gas-phase dissociative ionization e⁻ + ZrF2(NMe2)2 → ZrF(NMe2)2⁺ + F + 2 e⁻ by r2SCAN-D4//ωB97X-D3(BJ) (remark: not checked against measurements) => thermochemical threshold E_th(0 K) 12.49 eV